Calculated properties

LAK gives Zr2NbN3 in P-3m1, trigonal a calculated E_gap of 0.00 eV.